Computed values

With r2SCAN, we obtain for sodium hafnium oxide (Na$_6$HfO$_5$) [I4mm, No. 107] an electron band mass of 0.45 m_0. With r2SCAN, we obtain for Na3Sr2RuO6 [C2/m] an electron band mass of 11.00 m_0. With r2SCAN+rVV10, we obtain for (CH$_3$NH$_3$)$_2$NaRuBr$_6$ [C2/m, No. 12] an electron band mass of 5.20 m_0. Calculations on LiTl2Rh3F12 [R-3m] with r2SCAN yield an electron band mass of 7.20 m_0. Calculations on Sr3Fe3TaSi2O14 [P321] with r2SCAN+U yield an electron band mass of 13.00 m_0. Calculations on thallium yttrium bismuth sulfide (Tl$_3$YBi$_2$S$_6$) [C2/m, No. 12] with r2SCAN+rVV10 yield an electron band mass of 0.28 m_0. Calculations on szmikite (MnSO$_4$·H$_2$O) with r2SCAN+U yield an electron band mass of 0.52 m_0. With r2SCAN+rVV10, we obtain for C10H8Br2Fe [P21] an electron band mass of 6.20 m_0. With r2SCAN+rVV10, we obtain for C14H26N2O8 [C2] an electron band mass of 9.20 m_0. Calculations on mercury nickel fluoride (HgNiF$_6$) [R$\bar{3}$, No. 148] with r2SCAN+U yield an electron band mass of 3.30 m_0. Calculations on Ba3TiMo2O9 [C2] with r2SCAN+U yield an electron band mass of 4.40 m_0. Calculations on calcium tungsten fluoride (CaWF$_5$) [C2/c, No. 15] with r2SCAN+U yield an electron band mass of 0.69 m_0. With r2SCAN+rVV10, we obtain for C$_{11}$H$_{10}$MoNO$_4$Pt [P$\bar{1}$, No. 2] an electron band mass of 25.00 m_0. Calculations on AlKP$_2$S$_6$ [Fdd2, No. 43] with r2SCAN+rVV10 yield an electron band mass of 0.73 m_0. With r2SCAN+rVV10, we obtain for AgP$_2$S$_6$Y [P$\bar{3}$1c, No. 163] an electron band mass of 1.40 m_0. With r2SCAN+rVV10, we obtain for silver magnesium tin telluride (Ag$_2$MgSnTe$_4$) [I$\bar{4}$, No. 82] an electron band mass of 0.16 m_0. With r2SCAN, we obtain for parawollastonite (CaO$_3$Si) [P2$_1$/c, No. 14] an electron band mass of 0.51 m_0. Calculations on Cs2LiAlBr6 [Fm-3m] with r2SCAN+rVV10 yield an electron band mass of 0.42 m_0. With r2SCAN+rVV10, we obtain for Tl4Y3US8 [R-3m] an electron band mass of 1.00 m_0. Calculations on Ca2CrO3(PO4) [Cm] with r2SCAN+U yield an electron band mass of 4.30 m_0. Calculations on thallium neodymium yttrium telluride (Tl$_3$Nd$_2$YTe$_6$) [C2/m, No. 12] with r2SCAN+rVV10 yield an electron band mass of 0.61 m_0. Calculations on NiO$_9$P$_2$W [Pnma, No. 62] with r2SCAN+U yield an electron band mass of 4.30 m_0. Calculations on CdS2O6F2 [P-3] with r2SCAN+rVV10 yield an electron band mass of 0.69 m_0. Calculations on potassium beryllium chloride (KBeCl$_3$) [C2/m, No. 12] with r2SCAN+rVV10 yield an electron band mass of 0.44 m_0.